Calculations on a (110)-oriented GaLiAu surface (F-43m) (6.4 Å thick layer) with RPBE+D3 yield a theoretical band-gap energy of 0.00 eV.
With DFT-PBEsol, we obtain for ordered Ge₁.₅Si₁.₅N₄ (R3) a Voigt–Reuss–Hill shear modulus of 121.1 GPa, a polycrystalline Young's modulus (Hill) of 308.8 GPa, a second-order elastic constant C11 of 423.5 GPa and a second-order elastic constant C12 of 144.9 GPa.